Crystal  Symmetry  Method  Formation energy from the elements [eV per atom]
RbLiHgF6  P312  vdW-DF-C09  -1.97